DFT results

formula, system, theory, remark, anharmonic wavenumber estimated from a Morse potential [cm⁻¹]
(0001)-oriented α-Al2O3 with a hydroxylated surface (15.3 bridging OH sites/nm²), "band of the O-H stretch of weakly hydrogen-bonded OH bonded to two Al (one mode per cell) at the reacting site after the step O-H* + O-HfCl3* → (O)2HfCl2* + HCl (earlier: HfCl4 binds at O-H and loses Cl as HCl), lateral cell size 1.4 nm²", r2SCAN+rVV10, such values missed their lab check in r2SCAN+rVV10; the product may have lower forms; rough for a hydrogen-bonded group, 3387
α-quartz SiO2(10-10) with 7.6 vicinal silanols per nm², "band of the O-H stretch of weakly hydrogen-bonded OH bonded to Si (5 modes per cell), lateral cell size 1.3 nm²", r2SCAN+rVV10, such values missed their lab check in r2SCAN+rVV10; rough for a hydrogen-bonded group, 3418
β-Si3N4(0001) surface terminated with 6.0 NH2 and 6.0 NH per nm², "band of the antisymmetric N-H stretch of hydrogen-bonded NH2 bonded to Si (the lower in wavenumber of 2 such; 3 modes per cell) at the reacting site after the step N-MoF5* + N2H4 → N-MoF4(NHNH2)* + HF (earlier: MoF6 binds at N-H and loses F as HF; one surface proton had also moved), lateral cell size 1.5 nm²", r2SCAN+rVV10, such values missed their lab check in r2SCAN+rVV10; the product may have lower forms; rough for a hydrogen-bonded group, 3403